{"compound": "FeAgZn6 intermetallic", "space_group": "P4/mmm", "method": "DFT-r2SCAN", "average volume per atom [Å^3/atom]": 14.0}
{"compound": "NiAu2Sb6 (nickel gold antimonide)", "space_group": "P-31m", "method": "r²SCAN+rVV10", "average volume per atom [Å^3/atom]": 24.4}